boron monoselenide, two-dimensional (2D) nanosheet, two layers, turned 180°, Se over B | N12-SX | ionization energy: 5.85 eV
VSe₂H, two-dimensional (2D) nanosheet, two layers, parallel, Se over Se | DFT (LDA) | ionization energy: 5.90 eV
chromium sulfide chloride, two-dimensional (2D) nanosheet, two layers, parallel, Cl over Cr | TM (remark: doubtful) | ionization energy: 6.58 eV
germanium phosphide, two-dimensional (2D) nanosheet, two layers, turned 180°, P over Ge | rVV10 (remark: doubtful) | ionization energy: 5.31 eV
gallium selenide, two-dimensional (2D) nanosheet, two layers, parallel, Se over a deeper Se | r2SCAN+D4 | ionization energy: 5.61 eV
PbAt₂, two-dimensional (2D) nanosheet, two layers, turned 180°, At over a deeper At | r2SCAN+rVV10 | ionization energy: 6.00 eV